DFT results

r²SCAN gives tetragonal Ni3BeZn2 (space group P4/mmm) an incompressibility of 179 GPa.
r²SCAN gives tetragonal K2Au (space group I4/mcm) an incompressibility of 11 GPa.
r²SCAN predicts that monoclinic KCaWReO8 (space group P2/c) has an incompressibility of 50 GPa.
r²SCAN gives zircon-type titanium orthosilicate (ISPIN = 1) an incompressibility of 248 GPa.
r²SCAN gives Ca2TiNbO6 (space group P21/c) an incompressibility of 184 GPa.
r2SCAN+U predicts that monoclinic NiV2O6 (nickel metavanadate) (space group P21/c) has an incompressibility of 126 GPa.
r²SCAN predicts that monoclinic Pb6ZrO8 (space group P21/c) has an incompressibility of 23 GPa.
r²SCAN predicts that orthorhombic Ag3PS4 (silver tetrathiophosphate) (space group Pmn21) has an incompressibility of 44 GPa.
r2SCAN+U gives tetragonal VSbO4 (vanadium antimonate) (space group I41md) an incompressibility of 217 GPa.
r²SCAN gives orthorhombic Sc2Si4O11 (space group C2221) an incompressibility of 118 GPa.
r²SCAN predicts that LiAuGe2Cl6 (space group R-3) has an incompressibility of 12 GPa.
r²SCAN predicts that CsHgAlTe3 (space group C2/c) has an incompressibility of 22 GPa.